Computed values

When Mg$_2$NiCuGa$_4$ [Amm2] is calculated with r2SCAN meta-GGA, the permittivity at 633 nm (ε1) is -2.1 and the permittivity at 633 nm (ε2) is 25.
We ran r2SCAN meta-GGA on Ca3Rh2Sn7 [Cmmm] and found that its permittivity at 633 nm (ε1) is -3.5 and its permittivity at 633 nm (ε2) is 13.
We ran r2SCAN meta-GGA on La2Pd4GaAl3 [P-4m2] and found that its permittivity at 633 nm (ε1) is -9.1 and its permittivity at 633 nm (ε2) is 12.
When Zr$_3$IrPtAuZn$_3$ [P$\bar{6}$] is calculated with r2SCAN meta-GGA, the permittivity at 633 nm (ε1) is 6.1 and the permittivity at 633 nm (ε2) is 25.
When Sc$_4$InGaC$_2$ [P$\bar{6}$m2] is calculated with r2SCAN meta-GGA, the permittivity at 633 nm (ε1) is -0.46 and the permittivity at 633 nm (ε2) is 13.
When La$_4$YTe$_5$ [I4/mmm] is calculated with r2SCAN+rVV10, the permittivity at 633 nm (ε1) is 0.05 and the permittivity at 633 nm (ε2) is 3.6.
We ran r2SCAN+U on CaNiO3 [I4/mcm] and found that its permittivity at 633 nm (ε1) is -0.47 and its permittivity at 633 nm (ε2) is 5.6.
When Sr6Au2Ga [Fmmm] is calculated with r2SCAN+rVV10, the permittivity at 633 nm (ε1) is -8.6 and the permittivity at 633 nm (ε2) is 11.
When PdAg4Au2 [Cmmm] is calculated with r2SCAN meta-GGA, the permittivity at 633 nm (ε1) is -9.2 and the permittivity at 633 nm (ε2) is 9.0.
When AgCu4Tm [F-43m] is calculated with r2SCAN meta-GGA, the permittivity at 633 nm (ε1) is -1.4 and the permittivity at 633 nm (ε2) is 22.
We ran r2SCAN meta-GGA on Sc$_2$HfPt$_3$ [Immm] and found that its permittivity at 633 nm (ε1) is 1.1 and its permittivity at 633 nm (ε2) is 20.
When SrRhP [P213] is calculated with r2SCAN meta-GGA, the permittivity at 633 nm (ε1) is 3.6 and the permittivity at 633 nm (ε2) is 17.
We ran r2SCAN meta-GGA on CaCu3Ga2 [P6/mmm] and found that its permittivity at 633 nm (ε1) is -5.3 and its permittivity at 633 nm (ε2) is 13.
When InHfSe$_2$ [R3m] is calculated with r2SCAN+rVV10, the permittivity at 633 nm (ε1) is 8.9 and the permittivity at 633 nm (ε2) is 3.6.
When CaPt$_8$P$_2$ [C2/m] is calculated with r2SCAN meta-GGA, the permittivity at 633 nm (ε1) is -4.1 and the permittivity at 633 nm (ε2) is 20.
When W2Rh3B5 [Imm2] is calculated with r2SCAN meta-GGA, the permittivity at 633 nm (ε1) is 2.3 and the permittivity at 633 nm (ε2) is 26.